Q: What does r2SCAN with HSE06 band edges give for an As vacancy (V_As) in AlAsSeZn [#160] (remark: further charges may be stable)?
A: The transition level ε(+1/+3) measured from the VBM is 0.54 eV, the transition level ε(+1/+3) measured down from the CBM is 1.88 eV, the transition level ε(-1/+1) measured from the VBM is 1.21 eV, the transition level ε(-1/+1) measured down from the CBM is 1.20 eV, the transition level ε(-3/-1) measured from the VBM is 2.37 eV and the transition level ε(-3/-1) measured down from the CBM is 0.05 eV.

Q: What does r2SCAN+rVV10 give for a random substitutional alloy of PtₓMo₁₋ₓS₂ (x = 0.952) [#164]?
A: The mean nearest-neighbour Pt–S distance is 2.39 angstrom and the mean nearest-neighbour Mo–S distance is 2.46 angstrom.